Simulation summary

Within DD-r2SCANH with spin-orbit coupling, monoclinic Ba2SiS4 [P2_1/m] is found to have an excess of the least direct gap over the band gap by DD-r2SCANH of 0.03 eV.
trigonal PbCa2F6 [P-3m1] was studied in r2SCAN+rVV10, where its bulk modulus equals 87 GPa.